Computed values

When [Ir(C5H7O2)(H2O)4]²⁺(aq) (octahedral, singlet, ligand bound by 2 carbonyl O; ligand, in any protonation state: acetylacetonate) is calculated with B3LYP-D4/C-PCM with 12 explicit outer waters, the mean bond length from Ir to the ligand's carbonyl O is 2.007 Å, the mean bond length from Ir to water is 2.079 Å, the number of hydrogen bonds donated to the outer waters is 8 and the number of hydrogen bonds accepted from the outer waters is 3.